## ZnAl₂O₄ spinel (space group #227), temperature: 300
Boltzmann equation in r2SCAN results
mean phonon thermal conductivity at 300 K calculated with the r2SCAN functional: 29.2 W/mK
r2SCAN BTE phonon thermal conductivity κ_ph in the direction of poorest heat conduction at 300 K: 29.19 W/mK
κ_L anisotropy (max/min) at 300 K from the r²SCAN phonon BTE: 1.00
mean ratio of phonon line width to phonon frequency at 300 K (DFT-BTE, r2SCAN): 0.80 %
off-diagonal fraction κ_OD/κ_L at 300 K (BTE, r2SCAN): 3.32 %
experiment: thermal conductivity 27.3 W/(m K) (ceramic, 97.0% dense, xenon flash)

## Cs₂PbSi (space group #112), temperature: 300
Boltzmann equation in r2SCAN results
mean phonon thermal conductivity at 300 K calculated with the r2SCAN functional: 0.20 W/mK
r2SCAN BTE phonon thermal conductivity κ_ph in the direction of poorest heat conduction at 300 K: 0.19 W/mK
κ_L anisotropy (max/min) at 300 K from the r²SCAN phonon BTE: 1.10
mean ratio of phonon line width to phonon frequency at 300 K (DFT-BTE, r2SCAN): 5.26 %
off-diagonal fraction κ_OD/κ_L at 300 K (BTE, r2SCAN): 47.85 %